{"formula": "low-cristobalite SiO2 (101) facet terminated by single silanols at 4.9/nm²", "case": "In atom (bonded to 2 C and Cl, and to O of the surface) of intact adsorbed InMe2Cl, areal coverage of 0.61 per square nanometer", "xc": "r²SCAN ΔSCF on r²SCAN+rVV10 geometries", "remark": "its lab check passed, but had no case like this; its calibration, in a metal, may not carry over", "In 3d5/2 binding energy (referenced to the vacuum level of the adsorbate-free surface, calibrated to one measured line) [eV]": 450.64}
{"formula": "clean bixbyite In2O3(111) surface", "case": "surface In atom (bonded to 4 O, and to Cl of the adsorbate; 0.9 Å below the adsorbate-free surface's top heavy atom) beside reacted TaCl5 (split into Cl4Ta (on In and O) and Cl (on In)), areal coverage of 0.56 per square nanometer", "xc": "HSE06 ΔSCF on r²SCAN+rVV10 geometries", "remark": "its lab check passed, but had no case like this; its calibration, in a metal, may not carry over; other products may be lower", "In 3d5/2 binding energy (referenced to the vacuum level of the adsorbate-free surface, calibrated to one measured line) [eV]": 449.86}
{"formula": "bare Rh(111) slab", "case": "In atom (bonded to 3 Cl, and to 3 Rh of the surface) of intact adsorbed InCl3, areal coverage of 1.01 per square nanometer", "xc": "r²SCAN ΔSCF on r²SCAN+rVV10 geometries", "remark": "its lab check passed, but had no case like this; its calibration, in a metal, may not carry over; at best metastable, as a reacted form is lower", "EB(In 3d5/2) (EF = 0, calibrated to one experimental line) [eV]": 443.98}
{"formula": "bare W(110) slab", "case": "In atom (in C2H6In; bonded to 2 C, and to 4 W of the surface) of the adsorbed product of the step InMe3 → InMe2* + Me*, areal coverage of 0.88 per square nanometer", "xc": "r²SCAN ΔSCF on r²SCAN+rVV10 geometries", "remark": "its lab check passed, but had no case like this; its calibration, in a metal, may not carry over; the product may have lower forms", "EB(In 3d5/2) (EF = 0, calibrated to one experimental line) [eV]": 443.42}
{"formula": "OH-terminated amorphous InGaZnO4 (6.9 OH nm⁻²)", "case": "surface In atom (bonded to 5 O, and to O of the adsorbate; 1.2 Å below the adsorbate-free surface's top heavy atom) beside the adsorbed product of the step O-Sn(OMe)3* + H2O → O-Sn(OH)(OMe)2* + MeOH (earlier: Sn(OMe)4 monomer binds at O-H and loses OMe as MeOH), areal coverage of 0.86 per square nanometer", "xc": "PBEsol ΔSCF on r²SCAN+rVV10 geometries", "remark": "its lab check passed, but had no case like this; one small patch, and a learned potential made the glass; the surface is metastable, as it has a lower form; its calibration, in a metal, may not carry over; the product may have lower forms", "In 3d5/2 binding energy (referenced to the vacuum level of the adsorbate-free surface, calibrated to one measured line) [eV]": 449.33}
{"formula": "hydroxylated wurtzite ZnO(0001), with 5.6 bridging OH per nm²", "case": "In atom (bonded to 2 O of the surface) of the adsorbed product of the step O-H* + InCp → O-In* + CpH, coverage 0.92 per nm²", "xc": "HSE06 ΔSCF on r²SCAN+rVV10 geometries", "remark": "its lab check passed, but had no case like this; the slab has an unscreened polarization field; the slab's own field lowers the top's lines by roughly 0.2 eV against the substrate's; its calibration, in a metal, may not carry over; the product may have lower forms", "In 3d5/2 binding energy (referenced to the vacuum level of the adsorbate-free surface, calibrated to one measured line) [eV]": 447.75}